- gaseous TiI3, name: titanium triiodide: ωB97M-V//ωB97X-D3(BJ) Ti 3d weight in the excess-electron MO of the relaxed anion 84 %, I 5p weight in the excess-electron MO of the relaxed anion 11 %, portion of the geometry-optimised anion's extra-electron orbital falling outside the shells occupied in the free atoms 5 %, excess-electron orbital RMS radius (optimised anion) 1.3 Å
- β-Si3N4(0001) with surface densities of 6.0 NH2/nm² and 6.0 NH/nm², etch step (*N)2(*NH)SiF + FNO(g) → (*N)2SiF2 + *NH(NO) (FNO breaking the Si-N back bond (to *NH)), in-plane supercell area: 1.50 nm2: HSE06-D3(BJ)//r2SCAN+rVV10 with a ωB97M-V cluster correction (remark: not checked against measurements) binding energy of the reactant on the surface before reaction (negative if bound) -0.13 eV, reaction energy ΔEr from the isolated reactants to the product 0.81 eV
- clean Si(001)-2×1, calculated in a cell of four dimers, reaction GeH4(g) → GeH3* + H* (dissociative adsorption) at the two atoms of one dimer (bare Si and bare Si), 1.18 nm² cell: transition-state theory on HSE06-D3(BJ)//r2SCAN+rVV10 (remark: r2SCAN+rVV10 missed its lab check on barriers) lg(r/s⁻¹) per free surface site, gas → TS, 1 Torr, 400 °C 3.9, lg(r/s⁻¹) per free surface site, gas → TS, 1 Torr, 600 °C 3.7, lg(r/s⁻¹) per free surface site, gas → TS, 1 Torr, 800 °C 3.6, lg(r/s⁻¹) per free surface site, gas → TS, 1 Torr, 1000 °C 3.6, base-10 logarithm of the rate constant (s⁻¹) at 400 °C, with the adsorbed state as the initial state 9.5, base-10 logarithm of the rate constant (s⁻¹) at 600 °C, with the adsorbed state as the initial state 10.1
- reaction Ni(iPr-dad)* → Ni(CH3CH(CH3)NCHCHNC(CH3)CH3)* + H* on Ni(111), iPr-dad: 1,4-diisopropyl-1,4-diazabutadiene: optB88-vdW//rev-vdW-DF2 (remark: the same calculation in rev-vdW-DF2 missed its lab check) barrier height from the adsorbed reactant to the transition state 0.64 eV